{"compound": "layered perovskite lanthanum dititanate", "space_group": "#4", "method": "hybrid DFT (HSE06)", "remark": "of the electrons alone, at long wavelengths", "refractive index": 2.17, "birefringence": 0.0880}
{"compound": "Li2SO4·H2O", "space_group": "#4", "system": "structure relaxed with r2SCAN+rVV10", "method": "DFT (r2SCAN)", "remark": "of the electrons alone, at long wavelengths", "refractive index": 1.49, "birefringence": 0.0344, "measured": "refractive index 1.4588 (single crystal, at 1709 nm, middle principal value, 298 K), size of the birefringence 0.024 (single crystal, at 1064 nm)"}
{"compound": "CsCl-type CsBr", "space_group": "Pm-3m", "method": "PBE0", "remark": "of the electrons alone, at long wavelengths", "refractive index": 1.67, "birefringence": 0.000, "measured": "refractive index 1.67 (at 3000 nm)"}
{"compound": "scheelite-type potassium periodate", "method": "DFT (LDA)", "remark": "of the electrons alone, at long wavelengths", "refractive index": 1.76, "birefringence": 0.0532, "measured": "refractive index 1.6205 (tetragonal, at 589 nm)"}
{"compound": "calcite (calcium carbonate)", "method": "hybrid DFT (HSE06)", "remark": "of the electrons alone, at long wavelengths", "refractive index": 1.59, "birefringence": 0.159, "measured": "refractive index 1.6 (powder, chalk), size of the birefringence 0.172 (chalk pigment)"}
{"compound": "LiMgVO4 (lithium magnesium vanadium oxide)", "space_group": "#63", "method": "revPBE", "remark": "of the electrons alone, at long wavelengths", "refractive index": 1.87, "birefringence": 0.0237}
{"compound": "monoclinic aluminum molybdate", "method": "RPBE", "remark": "of the electrons alone, at long wavelengths", "refractive index": 1.75, "birefringence": 0.0230}
{"compound": "Li2B4O7", "space_group": "I41cd", "method": "DFT (r2SCAN)", "remark": "of the electrons alone, at long wavelengths", "refractive index": 1.58, "birefringence": 0.0526, "measured": "refractive index 1.5422 (at 1100 nm, along c, 293 K), size of the birefringence 0.055 (at 1014 nm)"}
{"compound": "scheelite-type barium tungstate", "method": "B3LYP", "remark": "of the electrons alone, at long wavelengths", "refractive index": 1.75, "birefringence": 0.00522, "measured": "refractive index 1.84 (tetragonal, at 1064 nm)"}
{"compound": "PbO", "space_group": "P4/nmm", "method": "DFT (PBEsol)", "remark": "of the electrons alone, at long wavelengths", "refractive index": 2.55, "birefringence": 0.103, "measured": "refractive index 2.61 (litharge, average index), size of the birefringence 0.13 (litharge, at 671 nm, ordinary minus extraordinary index, Li light)"}
{"compound": "Ba3NiSb2O9", "space_group": "P63mc", "system": "on the r2SCAN+D4 structure", "method": "PBEsol+U", "remark": "on the structure from r²SCAN+D4, of the electrons alone, at long wavelengths", "refractive index": 2.18, "birefringence": 0.0513}
{"compound": "CsCl-type thallium chloride", "method": "HSE06+D3", "remark": "D3 may have made this false; of the electrons alone, at long wavelengths", "refractive index": 2.23, "birefringence": 0.000, "measured": "refractive index 2.247 (at 589 nm, 298 K)"}